hexagonal Mg (0001) with a body-centered cubic Nb (110) overlayer, coincidence cell 2 / r²SCAN+rVV10 / work of separation: 2.64 J m-2 / minimum interfacial distance: 2.96 Å / contact potential difference Φ(Nb) − Φ(Mg): 0.766 eV
anti-K2NiF4-type Ca4P2O (001) with an orthorhombic NiSi (001) overlayer / r²SCAN+rVV10 / minimum interfacial distance: 2.31 Å / interface dipole potential: 2.29 eV
defect chalcopyrite ZnIn2Te4 (100) with a rhombohedral CuGaO2 (01-12) overlayer / r²SCAN+rVV10 / work of separation: 0.298 J m-2 / minimum interfacial distance: 2.85 Å / interface dipole potential: 0.177 eV
film of Nb3Zr on amorphous ZrO2 / r2SCAN (remark: a learned potential made the glass) / Φm,vac (separated metal slab): 3.65 eV / unrelaxed work of separation: 3.56 J m-2